Formula, Space group, System, Functional, Remark, Isotropic ²⁷Al HFCC [MHz], b(²⁷Al) = (A∥ − A_iso)/2 [MHz]
θ-aluminium oxide, #12, "oxygen–aluminum divacancy (Vac(O)–Vac(Al)), charge -2, spin 1/2, on the Al site with 4 O at a mean 1.77 Å and the O site with 3 Al at a mean 1.83 Å, about Cs symmetry, nucleus: Al with 6 O at 1.84 to 1.96 Å, part of the defect, 4.75 Å from the atom with the most spin", DD-PBE0 on HSE06 geometries, the isotropic part lacks core polarization, -0.42, 0.29
aluminium nitride, -, "nitrogen interstitial (N(i)), charge 0, spin 1/2, about Cs symmetry, nucleus: Al with 4 N at 1.84 to 1.87 Å, 1.84 Å from the atom with the most spin", PBEsol on HSE06 geometries, the isotropic part lacks core polarization, -17.4, -0.75